Calculated properties

rhombohedral Li2TaNbO6 (R-3), -4.5% biaxial strain in the (11-20) plane
functional: PBE
lattice constant c: 13.23 Å
density: 6.268 g/cm³
mean distance to the nearest neighbour: 1.927 Å
shortest distance from Ta to its first shell of neighbours: 1.954 Å
longest distance from Ta to its first shell of neighbours: 1.994 Å
strain normal to the (11-20) plane: 2.674 %